monoclinic Al3As4Ga2InSb2 (space group Cm), ε_[100] = +1.5%, uniaxial
functional: HISS
calculated smallest valence-to-conduction band gap at the same k-point: 1.137 eV
E_strain: 1.879 meV/atom
σ (uniaxial, tension positive): 1.580 GPa

tetragonal AlAuS2 (space group I-42d)
functional: mBJ
calculated smallest valence-to-conduction band gap at the same k-point: 1.672 eV

HfSnS2Se2 (space group P-3m1), -1% biaxial strain in the (0001) plane
functional: r²SCAN+D3(BJ)
calculated smallest valence-to-conduction band gap at the same k-point: 1.472 eV

cubic AsAuCaSr (space group F-43m)
functional: HSE06
calculated smallest valence-to-conduction band gap at the same k-point: 0.739 eV
harmonic average of the effective mass of holes over crystal directions: 0.140 m0
Voigt–Reuss–Hill shear modulus: 26.65 GPa
Young's modulus (Voigt–Reuss–Hill average): 67.50 GPa
stiffness matrix element C11: 110.3 GPa
stiffness matrix element C12: 17.05 GPa

Ag5InF8 (space group C2/m)
functional: HSE06
calculated smallest valence-to-conduction band gap at the same k-point: 2.184 eV

trigonal O6SbTeTl (space group P312)
functional: r²SCAN0
calculated smallest valence-to-conduction band gap at the same k-point: 4.469 eV

Li2ScO6I (space group R-3), at 8 GPa
functional: vdW-DF-C09
calculated smallest valence-to-conduction band gap at the same k-point: 2.342 eV

triclinic As3F4O4Sb (space group P1)
functional: HSE06+D3(BJ)
calculated smallest valence-to-conduction band gap at the same k-point: 5.465 eV

tetragonal AgAlSe4Si (space group I-4)
functional: HSE06
calculated smallest valence-to-conduction band gap at the same k-point: 3.384 eV

roquesite (CuInS2), under biaxial strain of -2% in the (100) plane
functional: HSE06
calculated smallest valence-to-conduction band gap at the same k-point: 1.297 eV
E_strain: 4.098 meV/atom
average in-plane stress (tensile positive): -1.540 GPa
experiment: unstrained CuInS2 (tetragonal, I-42d): band gap = 1.5 eV (direct)

monoclinic ordered Cd0.25Hg0.25Zn0.5Te (space group Cm), ε_[100] = +2%, uniaxial
functional: HSE06
calculated smallest valence-to-conduction band gap at the same k-point: 1.161 eV
E_strain: 2.446 meV/atom
σ (uniaxial, tension positive): 1.227 GPa

WN2 (space group Fd-3m), +3.6% biaxial strain in the (001) plane, other dimensions held
functional: DD-r²SCANH
calculated smallest valence-to-conduction band gap at the same k-point: 1.001 eV

monoclinic GaISe (space group C2/m), lattice fixed to that of AlSeI
functional: HSE06+D3
calculated smallest valence-to-conduction band gap at the same k-point: 2.089 eV

zinc-blende CdTe (space group F-43m), +3.38% shear deformation between [001] and [110]
functional: HSE06
calculated smallest valence-to-conduction band gap at the same k-point: 1.425 eV
experiment: unstrained CdTe (zincblende, F-43m): band gap = 1.4 eV

tetragonal BiOSbSr4 (space group I4mm)
functional: r2SCAN
calculated smallest valence-to-conduction band gap at the same k-point: 1.464 eV

rhombohedral ordered Cs1.5Li1.5Sb (space group R-3m)
functional: r2SCAN
calculated smallest valence-to-conduction band gap at the same k-point: 1.841 eV

triclinic CuInPbSeTe3 (space group P1)
functional: HSE06
remark: doubtful
calculated smallest valence-to-conduction band gap at the same k-point: 0.371 eV

tetragonal CdFr2H4 (space group I4/mmm)
functional: SOGGA
calculated smallest valence-to-conduction band gap at the same k-point: 1.541 eV

PtN2 (space group Pa-3)
functional: sX-LDA
calculated smallest valence-to-conduction band gap at the same k-point: 2.127 eV

monoclinic F2SeTeY2 (space group C2/m), +1% (010) biaxial strain, out-of-plane dimension fixed
functional: HSE06
calculated smallest valence-to-conduction band gap at the same k-point: 1.667 eV

orthorhombic ordered MgS0.5Se0.25Te0.25 (space group Amm2)
functional: HSE06
calculated smallest valence-to-conduction band gap at the same k-point: 2.529 eV

Li5HF4 (space group R-3m), +2% biaxial strain in the (0001) plane
functional: RS-DDH
calculated smallest valence-to-conduction band gap at the same k-point: 9.262 eV

trigonal AlF6LiRb2 (space group P-3m1), under biaxial strain of -1% in the (11-20) plane
functional: HSE06
calculated smallest valence-to-conduction band gap at the same k-point: 9.225 eV
E_strain: 0.634 meV/atom
average in-plane stress (tensile positive): -0.681 GPa

tetragonal ordered AlP0.25As0.5Sb0.25 (space group P-4m2), lattice fixed to that of Ga4PAs2Sb
functional: HSE06
calculated smallest valence-to-conduction band gap at the same k-point: 1.653 eV